When a Ge dangling bond (backed by two Ge and one Si) with B in place of the Ge near the interface of SiO2 on relaxed Si0.25Ge0.75(001) (0.5 Å into the Si0.25Ge0.75 from interface 2) is calculated with TASK (remark: one site in one model; one charge is only metastable; the same calculation in HSE06 missed its lab check), the thermodynamic charge transition level ε(+2/+1) referenced to the Si0.25Ge0.75 valence band maximum is -0.54 eV, the thermodynamic charge transition level ε(+2/0) referenced to the Si0.25Ge0.75 valence band maximum is -1.71 eV and the thermodynamic charge transition level ε(+1/0) referenced to the Si0.25Ge0.75 valence band maximum is -2.87 eV.